Calculated properties

Task: estimate the HSE06+D3 result for (C2N2)(Cl2) (R-3m).
Answer: computed band gap 4.8 eV

Task: estimate the r2SCAN result for HfPdGe (P6_3mc).
Answer: bulk modulus 146 GPa